Computed values

hexagonal Li2Se2 (P63/mmc) by r2SCAN → V/N 20 Å³ per atom
CuGeAsTe (R3m) by r²SCAN+rVV10 → r2SCAN BTE mean free path Λ50 at 50% thermal conductivity accumulation at 300 K 65.0 nm, four-phonon contribution to the total scattering rate of heat-carrying phonons at 300 K (BTE, r2SCAN) 12.0 %